Simulation summary

At the transition-state theory on r²SCAN+rVV10 (no better than guessing on published processes) level, the initial uptake of MoCl5 after the inhibitor butylphosphonic acid (100 Pa; a layer with a one-molecule gap in each cell wherever it stays) on clean molybdenum (110) versus OH-terminated amorphous SiO2 (4.1 OH/nm²) (P_prec = 10 Pa) (remark: this method missed its lab check on sticking probabilities; first steps on ideal surfaces, not a film's selectivity; one patch of a glass that a learned potential made; the slab has a lower form; this approach missed its lab check on selectivity) shows a lg of the substrate-to-substrate uptake rate ratio, Mo(110) divided by SiO2, T = 250 °C of 0.9.